DFT results

According to r²SCAN, La₃YS₄ (Cmmm) has a CIE L* of 69, a CIE 1976 a* coordinate of 19, a CIE 1976 b* coordinate of 20 and a CIELAB chroma C* of 28.
At the r²SCAN level, ordered Sr₀.₅Ca₀.₅CuO₂ (Amm2) shows a separation of the two highest valence bands in the VBM spin channel of 0.34 eV.
At the r²SCAN+U level, CaV(BO3)2 (P-1) shows a net magnetic moment μ of 0.1 μ_B/atom.
At the r²SCAN level, Ti7Nb3Ga3Sb3 (P-62m) shows an EFG V_zz (Nb) of -5.50 ×10²¹ V/m², a niobium electric field gradient (EFG) asymmetry parameter of 0.10, a magnitude of the Nb quadrupole coupling constant of 42.5 MHz, a highest NQR transition frequency for Nb of 7.08 MHz, an EFG V_zz (Ga) of 9.85 ×10²¹ V/m² and a gallium electric field gradient (EFG) asymmetry parameter of 0.46.
At the r²SCAN level, Mg₆GaSn (Amm2) shows an interband imaginary permittivity ε″ at 0.5 eV of 120, an interband imaginary permittivity ε″ at 0.75 eV of 104, an interband imaginary permittivity ε″ at 1 eV of 74, an interband imaginary permittivity ε″ at 1.25 eV of 59, an interband imaginary permittivity ε″ at 1.5 eV of 40 and an interband imaginary permittivity ε″ at 2 eV of 20.
According to r²SCAN, Ag₂ZnGa₅ (C2/m) has an EFG V_zz (Zn) of -3.45 ×10²¹ V/m², a zinc electric field gradient (EFG) asymmetry parameter of 0.10, a magnitude of the Zn quadrupole coupling constant of 10.2 MHz and a highest NQR transition frequency for Zn of 3.05 MHz.
At the r²SCAN level, MgAg4Sn (C2/m) shows an Ag 4d electron count per atom (filled states) of 9.9, an occupied Ag 4d band centre relative to E_F of -5.21 eV, a Sn 5s electron count per atom (filled states) of 1.7, an occupied Sn 5s band centre relative to E_F of -7.52 eV, a Sn 5p electron count per atom (filled states) of 3.4 and an occupied Sn 5p band centre relative to E_F of -3.28 eV.
At the r²SCAN level, Na₈SnP₄ (Fd3̄m) shows a Bader volume averaged over Na sites of 11.0 Å3, a Bader volume averaged over Sn sites of 20.7 Å3 and a Bader volume averaged over P sites of 50.0 Å3.
At the r²SCAN+U shifted to the HSE06 gap level, Mg₁₄TiVO₁₆ (Pmmm) shows a refractive index n_a at 589 nm of 1.83, a refractive index at 589 nm for light polarized along b of 1.80 and a real part of the refractive index for E ∥ c at 589 nm of 1.84.
According to r²SCAN, Rh3PdPt4 (I4/mmm) (remark: metallic, and in good metals electrons carry most of the heat) has a B/G of 2.38, a longitudinal sound velocity v_L of 4.60 km s⁻¹, a v_t of 2.39 km s⁻¹, a mean acoustic wave velocity of 2.67 km s⁻¹, a θ_Debye of 325 K and a minimum phonon thermal conductivity of 0.87 W/mK.
According to r²SCAN+rVV10, CsKSn₂O₃ (R3̄m) has an average Bader charge of Cs of 0.77 e, an average Bader charge of K of 0.84 e, an average Bader charge of Sn of 1.26 e and an average Bader charge of O of -1.38 e.
At the r²SCAN level, LaIr₂GeP (P4/nmm) shows a Bader volume averaged over La sites of 19.2 Å3, a Bader volume averaged over Ir sites of 20.0 Å3, a Bader volume averaged over Ge sites of 14.4 Å3 and a Bader volume averaged over P sites of 14.6 Å3.
At the HSE06 level, YAuSe2 (P-421m) shows a theoretical minimum direct band gap of 1.16 eV, a theoretical electronic band gap E_g with SOC included of 1.13 eV and a theoretical SOC-corrected minimum direct gap of 1.13 eV.
At the HSE06 level, Cs3KOs2O8 (P-3m1) shows a size of the largest magnetic moment inside any osmium atomic sphere of 0.69 Bohr magnetons and a size of the largest magnetic moment inside any oxygen atomic sphere of 0.18 Bohr magnetons.
According to r²SCAN, K2Cd(SeO3)2 (R-3m) has a ΔE_f of -1.4 eV per atom.
According to r²SCAN+rVV10, C12H20Cl2PdS2 (P-1) has a Bader volume averaged over Pd sites of 19.3 Å3, a Bader volume averaged over C sites of 8.3 Å3, a Bader volume averaged over H sites of 6.3 Å3, a Bader volume averaged over S sites of 20.7 Å3 and a Bader volume averaged over Cl sites of 30.8 Å3.